[PET-OMat-S (machine-learned potential)] tetragonal Al1 Ti2 Zn1 (space group P4/mmm): average volume per atom = 16 A^3/atom
[DFT-PBEsol] tetragonal Au1 Ga2 Ir1 La1 (space group P4/nmm) (remark: without LO-TO splitting): highest-frequency Γ mode without LO–TO splitting = 233 1/cm